Q: What does PBEsol+DMFT give for intermetallic NbTa2 in Fd-3m, No. 227 (using the ZrTa2 cell parameters)?
A: The largest long-lived d-shell local moment in the paramagnetic state is 0.132 μ_B, the highest instantaneous on-site magnetic moment of the d electrons is 1.777 μ_B and the quasiparticle mass enhancement is 1.050.

Q: What does PBEsol give for Sn2SiGe4C in Cm, No. 8?
A: The calculated band gap is 0.00 eV.

Task: estimate the HSE06 result for In3AsO4 in P63.
Answer: average electron effective mass 0.53 m_e

Task: estimate the MACE-MPA-0 (machine-learned potential) result for GeBiO2I in I4mm, No. 107.
Answer: E_f -1.12 eV/atom